## Ba$_{2}$ZnAsBi [Ima2, No. 46]
HSE06@PBE results
calculated energy gap: 0.87 eV

## SnZrSr$_{2}$O$_{6}$ [I4/m, No. 87], +0.75% biaxial strain in the (001) plane
PBE0@PBE results
calculated energy gap: 6.69 eV